DFT results

A substitutional Sr impurity at the Al site (Sr_Al) in wurtzite AlN (charge +1, spin 1, about Cs symmetry, nucleus: N with 4 Al at 1.85 to 1.90 Å, 2.78 Å from the atom with the most spin, mean of 2 alike) was studied in r2SCAN on HSE06 geometries (remark: in a test radical the isotropic part was over 25% off the all-electron value), where its isotropic ¹⁴N hfcc equals 2.27 MHz and its dipolar hyperfine coupling T of ¹⁴N (A∥ = A_iso + 2T) equals 1.71 MHz.
Within hybrid DFT (HSE06), a substitutional Co impurity at the Ga site (Co_Ga) in wurtzite GaN (charge +1, spin 5/2, about C3v symmetry, nucleus: N with 1 Co at 1.90 Å and 3 Ga at 1.99 Å, 1.9 Å from the atom with the most spin) is found to have an isotropic ¹⁴N hfcc of 7.57 MHz, a dipolar hyperfine coupling T of ¹⁴N (A∥ = A_iso + 2T) of 1.78 MHz, a ¹⁴N quadrupole coupling constant e²qQ/h of 0.24 MHz, a quadrupolar asymmetry parameter ηQ of 0.00, a net spin within the atom's Voronoi cell of 0.363 electrons and a s-orbital spin population in the atom's PAW sphere of 0.017 electrons.
The vacancy-Mg pair (V_N–Mg_B) in c-BN (charge +1, spin 1/2, about C3v symmetry, nucleus: N with 4 B at 1.48 to 1.61 Å, 1.48 Å from the atom with the most spin, mean of 3 alike) was studied in hybrid DFT (HSE06), where its isotropic ¹⁴N hfcc equals 0.27 MHz, its dipolar hyperfine coupling T of ¹⁴N (A∥ = A_iso + 2T) equals 1.39 MHz, its ¹⁴N quadrupole coupling constant e²qQ/h equals -0.50 MHz, its quadrupolar asymmetry parameter ηQ equals 0.62, its net spin within the atom's Voronoi cell equals 0.020 electrons and its net p-electron spin within the atom's projector augmented-wave sphere equals 0.011 electrons.